Computed values

formula  system  theory  remark  result
W_Mg-doped MgZnO₂ (Pmc21) at 12.5% site fraction, 2.6×10²¹ W/cm³  neutral dopants arranged periodically in an ordered alloy, cell fixed to the undoped r2SCAN cell  r²SCAN  not checked against measurements; the host is distorted throughout the cell  average relative change in lattice parameter for an unconstrained cell 0.654 %; relaxed-cell strain along a -0.689 %; lattice strain along b if the cell were freed 1.322 %; relative c-axis expansion expected on cell optimization 1.329 %; relative change in lattice parameter per unit dopant concentration 2.47 Å³; calculated strain-only band gap change ΔEg on doping -0.100 eV
heavily selenium-doped BP (F-43m, 2.7×10²¹ dopant atoms/cm³ on 6.25% of the phosphorus sites)  neutral dopants arranged periodically, cell fixed to the undoped r2SCAN cell  r²SCAN  not checked against measurements  average relative change in lattice parameter for an unconstrained cell 0.379 %; relative change in lattice parameter per unit dopant concentration 1.42 Å³; calculated strain-only band gap change ΔEg on doping 0.016 eV
ZnO:H (P6₃mc) with [H] = 5.9×10²⁰ cm⁻³ (1.39% of O sites)  neutral dopants arranged periodically, cell fixed to the undoped r2SCAN cell  r²SCAN  not checked against measurements  average relative change in lattice parameter for an unconstrained cell 0.056 %; relative c-axis expansion expected on cell optimization 0.156 %; stress-free strain perpendicular to c 0.006 %; relative change in lattice parameter per unit dopant concentration 0.95 Å³; calculated strain-only band gap change ΔEg on doping -0.004 eV
heavily Ge-doped InAlP₂ (P-4m2) with 6.25% substitution on the In sublattice (6.8×10²⁰ cm⁻³)  neutral dopants arranged periodically in an ordered alloy, cell fixed to the undoped r2SCAN cell  r²SCAN  not checked against measurements  average relative change in lattice parameter for an unconstrained cell -0.133 %; relative c-axis expansion expected on cell optimization -0.026 %; stress-free strain perpendicular to c -0.187 %; relative change in lattice parameter per unit dopant concentration -1.96 Å³; calculated strain-only band gap change ΔEg on doping -0.012 eV
hafnium-doped GaAs (F-43m) with a dopant concentration of 6.9×10²⁰ atoms/cm³ (3.12% of the gallium replaced)  neutral dopants arranged periodically, cell fixed to the undoped r2SCAN cell  r²SCAN  rough, as the carriers share unlike valleys  average relative change in lattice parameter for an unconstrained cell 0.307 %; relative change in lattice parameter per unit dopant concentration 4.48 Å³
CdSe:In (wurtzite, P6₃mc) with In replacing 1.39% of the Cd atoms (2.4×10²⁰ cm⁻³)  neutral dopants in a periodic supercell, undoped r2SCAN+rVV10 lattice parameters  r²SCAN  not checked against measurements  average relative change in lattice parameter for an unconstrained cell 0.089 %; relative c-axis expansion expected on cell optimization 0.139 %; stress-free strain perpendicular to c 0.063 %; relative change in lattice parameter per unit dopant concentration 3.63 Å³; calculated strain-only band gap change ΔEg on doping -0.008 eV
InGaZnO4 (R3m) with La on 6.25% of the In sites (7.7×10²⁰ cm⁻³)  crystal with Ga and Zn in separate layers, periodic array of neutral dopants, at the undoped r2SCAN lattice  r²SCAN  not checked against measurements  average relative change in lattice parameter for an unconstrained cell 0.267 %; relative c-axis expansion expected on cell optimization -0.124 %; stress-free strain perpendicular to c 0.463 %; relative change in lattice parameter per unit dopant concentration 3.49 Å³; calculated strain-only band gap change ΔEg on doping -0.021 eV
heavily carbon-doped AlP (F-43m, 1.5×10²¹ dopant atoms/cm³ on 6.25% of the phosphorus sites)  neutral dopants arranged periodically, cell fixed to the undoped r2SCAN cell  r²SCAN  not checked against measurements  average relative change in lattice parameter for an unconstrained cell -1.059 %; relative change in lattice parameter per unit dopant concentration -6.97 Å³; calculated strain-only band gap change ΔEg on doping -0.057 eV
MgZnO2 (Pmc21) with Ga on 6.25% of the Mg sites (1.3×10²¹ cm⁻³)  ordered alloy, periodic array of neutral dopants, at the undoped r2SCAN lattice  r²SCAN  not checked against measurements  average relative change in lattice parameter for an unconstrained cell 0.166 %; relaxed-cell strain along a 0.048 %; lattice strain along b if the cell were freed 0.084 %; relative c-axis expansion expected on cell optimization 0.365 %; relative change in lattice parameter per unit dopant concentration 1.25 Å³; calculated strain-only band gap change ΔEg on doping -0.020 eV
lead-doped GaSb (F-43m) with a dopant concentration of 5.5×10²⁰ atoms/cm³ (3.12% of the gallium replaced)  neutral dopants in a periodic supercell, undoped r2SCAN+rVV10 lattice parameters  r²SCAN  -  average relative change in lattice parameter for an unconstrained cell 0.427 %; relative change in lattice parameter per unit dopant concentration 7.78 Å³
cubic SrTiO3 (Pm-3m) with Cl on 2.08% of the O sites (1.0×10²¹ cm⁻³)  periodic array of neutral dopants, at the undoped r2SCAN lattice  r²SCAN  not checked against measurements; forms that distort the whole host were lower  average relative change in lattice parameter for an unconstrained cell 0.542 %; relative change in lattice parameter per unit dopant concentration 5.17 Å³; calculated strain-only band gap change ΔEg on doping -0.036 eV
3C-SiC (F-43m) with Mn on 3.12% of the C sites (1.5×10²¹ cm⁻³)  periodic array of neutral dopants, at the undoped r2SCAN lattice, site symmetry m  r²SCAN  not checked against measurements; another form is close in energy, and other methods may prefer it  average relative change in lattice parameter for an unconstrained cell 0.338 %; relative change in lattice parameter per unit dopant concentration 2.24 Å³; calculated strain-only band gap change ΔEg on doping 0.007 eV
Zr-doped α-Ga₂O₃ (R-3c) with 6.25% of the Ga sites substituted (2.6×10²¹ cm⁻³)  neutral dopants arranged periodically, cell fixed to the undoped r2SCAN cell  r²SCAN  not checked against measurements  average relative change in lattice parameter for an unconstrained cell 1.212 %; relative c-axis expansion expected on cell optimization 1.075 %; stress-free strain perpendicular to c 1.281 %; relative change in lattice parameter per unit dopant concentration 4.68 Å³; calculated strain-only band gap change ΔEg on doping -0.410 eV
InGaZnO4 (R3m) with Ta on 11.1% of the Ga sites (1.4×10²¹ cm⁻³)  crystal with Ga and Zn in separate layers, periodic array of neutral dopants, at the undoped r2SCAN lattice, site symmetry m  r²SCAN  not checked against measurements; another form is close in energy, and other methods may prefer it  average relative change in lattice parameter for an unconstrained cell 0.773 %; relative c-axis expansion expected on cell optimization 0.509 %; stress-free strain perpendicular to c 0.905 %; relative change in lattice parameter per unit dopant concentration 5.67 Å³; calculated strain-only band gap change ΔEg on doping -0.083 eV
GaN (P63mc) with Hg on 2.78% of the Ga sites (1.2×10²¹ cm⁻³)  periodic array of neutral dopants, at the undoped r2SCAN lattice  r²SCAN  not checked against measurements  average relative change in lattice parameter for an unconstrained cell 0.394 %; relative c-axis expansion expected on cell optimization 0.589 %; stress-free strain perpendicular to c 0.297 %; relative change in lattice parameter per unit dopant concentration 3.23 Å³; calculated strain-only band gap change ΔEg on doping -0.089 eV
aluminum-doped InP (F-43m) with a dopant concentration of 6.1×10²⁰ atoms/cm³ (3.12% of the indium replaced)  neutral dopants in a periodic supercell, undoped r2SCAN+rVV10 lattice parameters  r²SCAN  not checked against measurements  average relative change in lattice parameter for an unconstrained cell -0.242 %; relative change in lattice parameter per unit dopant concentration -3.95 Å³; calculated strain-only band gap change ΔEg on doping 0.042 eV
heavily Mg-doped InAlP₂ (P-4m2) with 3.12% substitution on the In sublattice (3.4×10²⁰ cm⁻³)  neutral dopants arranged periodically in an ordered alloy, cell fixed to the undoped r2SCAN cell  r²SCAN  not checked against measurements  average relative change in lattice parameter for an unconstrained cell -0.031 %; relative c-axis expansion expected on cell optimization 0.189 %; stress-free strain perpendicular to c -0.140 %; relative change in lattice parameter per unit dopant concentration -0.90 Å³; calculated strain-only band gap change ΔEg on doping -0.013 eV
cubic SrTiO₃ (Pm-3m) with Mo/(Mo+Ti) = 3.7% (6.2×10²⁰ cm⁻³)  periodic array of neutral dopants, at the undoped r2SCAN lattice, site symmetry 4/mmm  r²SCAN  not checked against measurements; another form is close in energy, and other methods may prefer it  average relative change in lattice parameter for an unconstrained cell 0.084 %; relative change in lattice parameter per unit dopant concentration 1.35 Å³; calculated strain-only band gap change ΔEg on doping -0.006 eV
monoclinic β-Ga₂O₃ (C2/m) with 5.56% of the O atoms replaced by I (3.2×10²¹ cm⁻³)  periodic array of neutral dopants, site beside 3 Ga (1 of them tetrahedral), at the undoped r2SCAN lattice  r²SCAN  not checked against measurements  average relative change in lattice parameter for an unconstrained cell 2.740 %; relaxed-cell strain along a 2.924 %; lattice strain along b if the cell were freed 2.193 %; strain along c* (normal to a and b) with the cell relaxed 3.102 %; relative change in lattice parameter per unit dopant concentration 8.64 Å³; calculated strain-only band gap change ΔEg on doping -0.665 eV
Ga_Zn-doped MgZnO₂ (Pmc21) at 6.25% site fraction, 1.3×10²¹ Ga/cm³  neutral dopants arranged periodically in an ordered alloy, cell fixed to the undoped r2SCAN cell  r²SCAN  not checked against measurements  average relative change in lattice parameter for an unconstrained cell 0.156 %; relaxed-cell strain along a 0.128 %; lattice strain along b if the cell were freed 0.119 %; relative c-axis expansion expected on cell optimization 0.221 %; relative change in lattice parameter per unit dopant concentration 1.18 Å³; calculated strain-only band gap change ΔEg on doping -0.016 eV